## bixbyite In2O3 in Ia-3, C on O's site next to interstitial H, net spin 1 μB at charge 0 and 0 μB at charge -1
HSE06 + one-dimensional multiphonon theory results
remark: one charge is never the lowest (negative U); the carrier changes its orbital on the way; such values missed their lab check badly, and real capture can be far faster
direct non-radiative multiphonon capture cross-section for electrons at 300 K, defect initially in charge state 0: 2.5e-17 cm²
direct non-radiative multiphonon capture cross-section for electrons at 150 K, defect initially in charge state 0: 2.4e-18 cm²
direct non-radiative multiphonon capture cross-section for electrons at 450 K, defect initially in charge state 0: 6.8e-17 cm²
direct multiphonon electron capture coefficient at 300 K for the defect in charge state 0: 6.3e-10 cm³/s
Eσ for electron capture near 300 K, initial charge state q = 0: 0.07 eV

## 3C-carborundum, interstitial zirconium (Zr_i) diffusion, path: the lowest for long-range travel, charge +2
PBEsol results
remark: a change of spin could lower the barrier; not checked against measurements
migration energy barrier: 1.71 eV

## In2O3 (Ia-3) with Se on 1.04% of the O sites (4.8×10²⁰ cm⁻³), periodic array of neutral dopants, at the undoped r2SCAN lattice, no spin-orbit coupling
r2SCAN results
remark: not checked against measurements
rms electron–impurity matrix element times supercell volume at momentum transfer 0.54 Å⁻¹, 0.99 eV from the band edge: 10 eV Å³

## F⁻-mediated splitting of Si(OSiH3)(OH)2-OSiH3 (SiO2 model cluster) at its Si–O bond under aqueous conditions, 6 extra explicit H2O, [etchant] = 1 M, associative pathway
ωB97M-V/SMD//B3LYP-D4 results
remark: this method missed its lab check; the change with temperature is unreliable
Gibbs free energy barrier at 80 °C (largest rise from the reactants or any preceding minimum): 71.1 kJ/mol
log₁₀(k_TST/s⁻¹) per bond (80 °C, [etchant] = 1 M): 2.4

## Si(001)–SiO2 interface model 3, Si atom (bonded to 4 Si at 2.45 to 2.50 Å; 1.7 Å from the defect's centre; 3.4 Å into the Si from the interface) at a Si vacancy with added H (charge -1; 3.0 Å into the Si from the interface) in a stack
r2SCAN ΔSCF on HSE06 geometries results
remark: atoms' shifts narrowly missed their lab check; one small model of the interface; atoms move off their sites; the frozen core made Si's shifts 12% too large in test molecules
XPS binding-energy shift of Si 2p from the same atom's defect-free value: -0.23 eV

## single Zn adatom on clean α-Al2O3(0001)
HSE06+D3(BJ)//r2SCAN+rVV10 results
remark: the same calculation in r2SCAN+rVV10 missed its lab check on metal adatoms
Eb of the adatom relative to the free atom (negative = bound): -0.356 eV

## wurtzite-phase Zn0.67Mg0.33O (0001) layer between two grounded Si-terminated CoSi2 (111) contacts, 8 cation planes thick, ordered alloy with zigzag chains of the rarer cation, fluorite-type CoSi2 strained to fit the film, single domain
RPBE on r2SCAN+rVV10 geometries results
remark: not checked against measurements; an electrode reconstructed; an interface reacted; a band edge is near the Fermi level in r2SCAN+rVV10, so carriers may spill into the film
internal electric field along the film normal (positive along the polarization): 2.0 MV/cm

## one silver atom adsorbed on a 1T-phase SnS2 monolayer, prior to any reaction with the substrate
rev-vdW-DF2 results
remark: the same calculation in r2SCAN+rVV10 missed its lab check
adsorption energy relative to the isolated gas-phase atom (positive = exothermic): 1.71 eV

## diamond cubic Si in Fd-3m, Au on Si's site next to interstitial Li, charge +1, spin 3/2, about C3v symmetry
PBEsol on HSE06 geometries results
remark: the ground state is unsure
total net spin on gold atoms: 0.37 electrons
total net spin on lithium atoms: 0.06 electrons
total net spin on silicon atoms: 2.57 electrons

## a Si vacancy with added H near the interface of Si2N2O on Si(001), 3.5 Å into the Si from interface 1
r2SCAN results
remark: one site in one model; a broken-symmetry spin state; this method missed its lab check
equilibrium Si-H bond length, charge state 0: 1.491 Å
harmonic Si–H stretching wavenumber in charge state 0: 2143 cm^-1
anharmonic ν(Si-H), q = 0: 2058 cm^-1
harmonic vibrational frequency of the Si-D stretch, charge 0: 1542 cm^-1
anharmonically corrected Si-D stretch wavenumber for charge state 0: 1498 cm^-1

## clean β-Si3N4(10-10) slab, Si atom (in SiH3; bonded to 3 H, and to N of the surface) of reacted SiH4 (split into SiH3 (on N) and H (on Si)), areal coverage of 0.76 per square nanometer
PBEsol ΔSCF on r2SCAN+rVV10 geometries results
remark: not checked against measurements; other products may be lower
Si 2p3/2 core-level shift with respect to Si bound to 4 H atoms in gaseous SiH4: -0.66 eV

## HfSi2 (hafnium disilicide) in Cmcm, no. 63, C49-type, c < a < b, shear on the (010) plane in the [001] direction, all other stresses relaxed
r2SCAN results
Hf-Si bond length (most elongated bond of this type) under a shear strain of 0%: 2.785 Å
Hf-Si bond length (most elongated bond of this type) under a shear strain of 1.4%: 2.800 Å
Hf-Si bond length (most elongated bond of this type) under a shear strain of 3.5%: 2.825 Å
Hf-Si bond length (most elongated bond of this type) under a shear strain of 7%: 2.875 Å
Hf-Si bond length (most elongated bond of this type) under a shear strain of 10.5%: 2.936 Å
Hf-Si bond length (most elongated bond of this type) under a shear strain of 14%: 3.028 Å

## hydroxylated tetragonal SrTiO3(001) surface with SrO termination in reconstructed form, carrying OH that bridge two Sr and lattice OH, after 0.8 OH per nm² were exchanged for F, reaction OH(surface) + 1/2 F2(g) → F(surface) + 1/2 O2(g) + 1/2 H2(g), 1.21 nm² slab cell
rev-vdW-DF2//r2SCAN+rVV10 results
remark: not checked against measurements
avg. reaction energy, zero to current coverage: -1.04 eV

## amorphous InGaO_x (In/Ga = 1/5), O atom (bonded to 3 Ga; 2.53 Å from the defect) at an O vacancy holding one H (charge -1; as H on metal; the missing O was bonded to 1 In and 2 Ga; nearest metals Ga at 1.3 Å, Ga at 2.0 Å, In at 2.2 Å, Ga at 3.5 Å and Ga at 3.6 Å)
LAK on r2SCAN geometries results
remark: such values missed their lab check; a learned potential made the glass; metals trap two of the electrons, and in HSE06 such forms are almost never as stable as charge +1
¹⁷O quadrupolar coupling constant C_Q: 4.16 MHz

## monoclinic HfO2 in P21/c, Sn on Hf's site next to Ta on Hf's site, charge -1, atom: O with 1 Ta at 1.90 Å, 1 Hf at 2.14 Å and 1 Sn at 2.32 Å, 1.9 Å from the defect
r2SCAN ΔSCF results
remark: such values missed their lab check
O 1s XPS chemical shift vs. the equivalent site in the defect-free crystal: 0.01 eV
O 1s XPS chemical shift vs. the mean of all oxygen sites in the defect-free crystal: -0.24 eV
O 1s initial-state CLS vs. the equivalent site in defect-free bulk: 0.36 eV
final-state contribution to the O 1s core-level shift relative to the same site in the perfect crystal: -0.35 eV

## wurtzite-phase Al0.67Sc0.33N (0001) layer between two grounded Ti-terminated TiN (111) contacts, 8 cation planes thick, ordered alloy with zigzag chains of the rarer cation, rock-salt TiN strained to fit the film, abrupt single-domain model, with Al in place of all the outermost cations at its top interface, polarized toward the top interface
PBEsol with a finer k-mesh on r2SCAN+rVV10 geometries results
remark: the same calculation in HSE06 missed its lab check; the electrode is strained by up to 5.6%
φBn at the interface where P points from the electrode into the film: 0.41 eV
electron SBH at the interface on the head side of the polarization vector: 1.40 eV
p-type SBH (polarization away from the interface): 2.43 eV
Schottky barrier for holes ΦBp (P toward the contact): 1.45 eV